Formula	Symmetry	Case	Functional	Remark	Electron effective mass m* [mₑ]	lab value
monoclinic WO3	P21/c	+1% biaxial strain in the (001) plane	DFT-PBEsol	doubtful	0.36	unstrained WO3 (P21/c): electron mass 0.9 m_e (298 K, approximate value)
Ge2N2O	Cmc2_1, orthorhombic	under biaxial strain of +1% in the (001) plane	DFT-PBEsol	-	0.31	-
HfWO5	Pmc2_1, orthorhombic	-	DFT-PBEsol	doubtful	0.94	-
Si2GeO6	C222, orthorhombic	+2% equibiaxial strain in (001), other strain components zero	DFT-PBE	-	0.53	-
TiS3	P2_1/m, monoclinic	+1.5% equibiaxial strain in (001), other strain components zero	GFN1-xTB (tight binding)	doubtful	2.77	-
PtZrS4	-	2D sheet	r2SCAN+rVV10	-	0.73	-
Pb2TiSnO6	P4/mmm, tetragonal	-	vdW-DF-cx	-	0.72	-
Mo4Se7Te	Pm, monoclinic	under biaxial strain of +1.5% in the (001) plane	GFN1-xTB (tight binding)	doubtful: it relaxed to a cell whose proportions differ from the given one's by over 8%	1.07	-
InGa3Se4	Cm, monoclinic	uniaxial strain ∥ [100]: +2.25%, transverse dimensions constant	PBE+D3(BJ)	-	0.11	-
β-quartz GeO2	P6222	-	WC	-	0.38	-
HfSiO4	Cmmm	-	DFT-PBEsol	-	0.52	-
WMoS3Se	-	2D sheet, uniaxially strained in-plane by +1.6%, normal to a shortest lattice vector, remaining dimensions unchanged	DFT-r2SCAN	-	0.37	-
WMo3Se2Te6	Cm, monoclinic	uniaxial strain ∥ [010]: -1.5%, transverse dimensions constant	rev-vdW-DF2	doubtful	0.51	-
AlB5P6	P-6m2, hexagonal	-	PBE+D3(BJ)	-	0.43	-
Sr3Hf2SnO9	P4/mmm, tetragonal	-	SCAN	-	0.43	-
KBaPbNbO6	F-43m, cubic	-	DFT (LDA)	-	0.29	-